DFT results

Crystal; Space group; System; Theory; Remark; Electron affinity χ [eV]
S1 Sb2 Se1 Te1; -; two-dimensional crystal; optB86b-vdW; doubtful; 5.1
Au1 I7 Pb2; P-1; (100) slab, 8.6 Å film; DFT (PBEsol); -; 4.9
ordered Hf0.75Zr0.25S2; -; two-dimensional crystal; DFT (r2SCAN); -; 5.1
Ca2MnN3; P-1; (001) surface, 5.8 Å film; DFT (r2SCAN); -; 2.7
Al1 As1 Ga3 P3; Pmm2; (010) slab, 9.7 Å film; DFT-LDA; -; 4.6
Ag2 O6 Te1 Zn2; C2/m; (010) slab, 13.8 Å film; r²SCAN+D3(BJ); -; 4.0
Fr4RbBr5; Immm; (100) surface, 10.2 Å film; DFT (r2SCAN); -; 1.3
I4 In1 Li1 O12; -; iodine-site titanium (site 2 of 2) in a sheet, 1 in 8; HISS; doubtful; 4.3
ZrSHBr; R3m; sheet, 4 layers; HSE06+D3(BJ); doubtful: the run may have ended in a false, metastable or unconverged electronic or spin state; 6.8
AgGaO2; Pna21; (010) surface, 7.1 Å film; EV93; -; 4.4
In1 Se2; C2/m; two-dimensional crystal, 3 layers; r²SCAN+D3(BJ); -; 5.2
Bi2Se2Te; -; sheet; N12-SX; doubtful; 4.1
Al1 Bi1 O6 Sr2; I4/m; (100) slab, 11.1 Å film; DFT (PBEsol); -; 5.7
Ag1 Ba1 I3; C2/m; (001) slab, 15.2 Å film; DFT (r2SCAN); -; 2.2
Bi2SSeI2; -; Cl substituting for I (site 2 of 2) in a sheet, 1 in 12; DFT (r2SCAN); doubtful; 4.5
InGa4As4Sb; Imm2; (100) surface, 4.1 Å film; DFT (PBEsol); -; 3.9
Ca1 Cl6 Cs1 Mn1; C2; (100) slab, 3.5 Å film; DFT-LDA; -; 5.6
Cr1 I6 Tl1 V1; P312; (11-20) slab, 7.1 Å film; HISS; -; 4.8
RbCaCl3 (rubidium calcium chloride); P4/mbm; (100) slab, 7.4 Å film; HSE12; -; 1.5
Cu1 O1 S1 Sc1; P4/nmm; (101) slab, 16.5 Å film; DFT-LDA; -; 3.4
LiCdBO3; P-1; (001) surface, 5.5 Å film; DFT (r2SCAN); -; 2.8
Ag2 F8 Pd1 Sn1; P-1; (110) slab, 3.7 Å film; DFT (r2SCAN); -; 5.3
Al5As3Sb2; Imm2; (010) surface, 10.4 Å film; optPBE-vdW; -; 4.6
Be1 Ge1 Sb2; I-42d; (110) slab, 10.3 Å film; MS-B86bl; -; 4.5